DFT results

| Formula | Method | Remark | Result |
|---|---|---|---|
| P-3m1 La2O3(01-11) on P42/mnm TiO2(100) | r²SCAN+rVV10 | - | work of interfacial separation 1.22 J/m^2; shortest film–substrate distance 1.73 Å; interface dipole Δ -1.62 eV |
| Cmcm Ca₃VN₃(001) deposited on F4̄3m ZnSe(110) | r²SCAN+rVV10 | - | work of interfacial separation 1.11 J/m^2; shortest film–substrate distance 2.04 Å; interface dipole Δ -1.28 eV |
| Pa-3 RuSe2(100) on F-43m InP(110), fit 2 | r²SCAN+rVV10 | - | work of interfacial separation 1.04 J/m^2; shortest film–substrate distance 2.37 Å; interface dipole Δ 0.0437 eV |
| Fm3̄m Pt(110) deposited on Cmcm ZrGe₂(021), lattice match 4 | r²SCAN+rVV10 | - | work of interfacial separation 4.10 J/m^2; shortest film–substrate distance 2.37 Å; contact potential difference 0.694 eV |
| Pm3̄m PdCu₃(110) deposited on Immm RbO(011) | r²SCAN+rVV10 | this method failed a lab check: work of separation | work of interfacial separation 0.646 J/m^2 |
| I4̄2d CuAlS₂(110) deposited on I4̄2d CuAlTe₂(110) | r²SCAN+rVV10 | - | work of interfacial separation 0.396 J/m^2; shortest film–substrate distance 2.27 Å; interface dipole Δ 0.407 eV |
| P-3m1 SrZn2P2(10-11) on P-3m1 La2O2Se(01-11) | r²SCAN+rVV10 | - | work of interfacial separation 1.18 J/m^2; shortest film–substrate distance 2.04 Å; interface dipole Δ 0.584 eV |
| Fm3̄m Li₂S(111) deposited on Cmcm Ta₃N₅(001) | r²SCAN+rVV10 | - | work of interfacial separation 1.29 J/m^2; shortest film–substrate distance 1.97 Å; interface dipole Δ -1.24 eV |
| Pm3̄m Ca₃SnO(110) deposited on Fm3̄m Rb₂O(110) | r²SCAN+rVV10 | - | work of interfacial separation 1.11 J/m^2; shortest film–substrate distance 2.20 Å; interface dipole Δ 1.89 eV |
| P2₁/c Sr₂B₂O₅(001) deposited on I4̄2d CuInS₂(110), lattice match 2 | r²SCAN+rVV10 | - | work of interfacial separation 1.06 J/m^2; shortest film–substrate distance 2.10 Å; interface dipole Δ -2.42 eV |
| I41/amd Sn(101) on R-3m PtTe(0001) | r²SCAN+rVV10 | - | work of interfacial separation 0.670 J/m^2; shortest film–substrate distance 3.03 Å; contact potential difference -0.634 eV |
| C2/c Y₂SiO₅(111̄) deposited on R3̄c CaCO₃(101̄4) | r²SCAN+rVV10 | - | work of interfacial separation 1.26 J/m^2; shortest film–substrate distance 2.21 Å; interface dipole Δ -0.243 eV |
| Fm3̄m Pd(100) deposited on I4/mcm Cr₅B₃(001) | r²SCAN+rVV10 | - | work of interfacial separation 5.52 J/m^2; shortest film–substrate distance 2.47 Å; contact potential difference 0.796 eV |
| Fm3̄m Rb₂PbCl₆(110) deposited on Pnma GeS(001) | r²SCAN+rVV10 | - | work of interfacial separation 0.415 J/m^2; shortest film–substrate distance 2.24 Å; interface dipole Δ 0.976 eV |
| Ir(001) on Na2O(111) (antifluorite structure) | r²SCAN+rVV10 | this method failed a lab check: a work of adhesion's change between two substrates | work of separation (WoS) 0.830 J/m^2; adhesion work (no more than twice the surface energy of the metal) 0.834 J/m^2; θc 140 deg |
| P2₁2₁2₁ GeF₂(101) deposited on P6₃/mmc LiNbO₂(0001) | r²SCAN+rVV10 | - | work of interfacial separation 1.09 J/m^2; shortest film–substrate distance 1.85 Å; interface dipole Δ 1.87 eV |
| Fm3̄m TiN(100) deposited on Immm Rb₂PtS₂(011) | r²SCAN+rVV10 | this method failed a lab check: work of separation | work of interfacial separation 0.483 J/m^2 |
| I4/mcm Co₂B(101) deposited on R3̄m SrZrN₂(101̄4) | r²SCAN+rVV10 | this method failed a lab check: work of separation | work of interfacial separation 2.26 J/m^2 |
| P6₃/mmc InSe(0001) deposited on I4/mmm SnF₄(001) | r²SCAN+rVV10 | - | work of interfacial separation 0.160 J/m^2; shortest film–substrate distance 2.93 Å; interface dipole Δ -1.22 eV |
| Fm-3m LaSb(100) on P63/mmc Ru(0001) | r²SCAN+rVV10 | - | work of interfacial separation 2.53 J/m^2; shortest film–substrate distance 2.68 Å; contact potential difference -1.32 eV |
| Fm3̄m Ag(111) deposited on P31c Si₃N₄(101̄0) | r²SCAN+rVV10 | this method failed a lab check: work of separation | work of interfacial separation 1.36 J/m^2 |
| C2/m Ni3Sn4(001) on Fm-3m TaN(100) | r²SCAN+rVV10 | - | work of interfacial separation 1.97 J/m^2; shortest film–substrate distance 1.99 Å; contact potential difference 1.33 eV |
| F4̄3m BeTe(100) deposited on Fm3̄m BaO(100), lattice match 2 | r²SCAN+rVV10 | - | work of interfacial separation 1.71 J/m^2; shortest film–substrate distance 1.51 Å; interface dipole Δ 4.19 eV |
| Fm3̄m PtSn₂(111) deposited on Imm2 Cu₂GeTe₃(101) | r²SCAN+rVV10 | - | work of interfacial separation 0.942 J/m^2; shortest film–substrate distance 2.50 Å; contact potential difference -0.312 eV |
| P6₃/mmc Mg(0001) deposited on Pm3̄n Mo₃Ge(100) | r²SCAN+rVV10 | - | work of interfacial separation 2.41 J/m^2; shortest film–substrate distance 2.64 Å; contact potential difference -0.272 eV |
| I4/mmm In(101) on Pm-3m ScRh3(100), fit 2 | r²SCAN+rVV10 | - | work of interfacial separation 3.55 J/m^2; shortest film–substrate distance 2.65 Å; contact potential difference -0.887 eV |
| P63/mmc MnTe(11-20) on I41/a ZrGeO4(112), fit 2 | r²SCAN+rVV10 | - | work of interfacial separation 1.06 J/m^2; shortest film–substrate distance 2.00 Å; interface dipole Δ 0.304 eV |
| P3̄m1 CaMg₂As₂(0001) deposited on P6₃/mmc Na₃P(101̄0), lattice match 2 | r²SCAN+rVV10 | - | work of interfacial separation 0.589 J/m^2; shortest film–substrate distance 2.43 Å; interface dipole Δ 0.934 eV |
| I4/mmm Ba₄As₂O(001) deposited on P2₁/c La₂SiO₅(100) | r²SCAN+rVV10 | - | work of interfacial separation 1.24 J/m^2; shortest film–substrate distance 2.72 Å; interface dipole Δ 0.337 eV |
| Amm2 BaTiO₃(100) deposited on F4̄3m CdTe(100), lattice match 2 | r²SCAN+rVV10 | - | work of interfacial separation 0.603 J/m^2; shortest film–substrate distance 2.30 Å; interface dipole Δ -0.831 eV |
| Pb(001) coating on polar orthorhombic hafnia-structured HfO₂(110) | r²SCAN+rVV10 | this method failed a lab check: a work of adhesion's change between two substrates | work of separation (WoS) 0.680 J/m^2; adhesion work (no more than twice the surface energy of the metal) 0.680 J/m^2; θc 62.7 deg |
| Pnnm FeSe₂(010) deposited on P6₃/mmc K₃Sb(101̄1), lattice match 2 | r²SCAN+rVV10 | - | work of interfacial separation 0.721 J/m^2; shortest film–substrate distance 2.62 Å; interface dipole Δ 2.66 eV |